When Bi<sub>5</sub>SbWO<sub>12</sub> (space group P1) is calculated with DFT (r2SCAN), the longest Bi bond length in the first coordination shell is 2.958 Å.
When SrSb<sub>2</sub> (space group P2<sub>1</sub>/m) is calculated with AM05, the average DOS within approximately ±0.4 eV of the Fermi level is 0.317 states/eV per atom.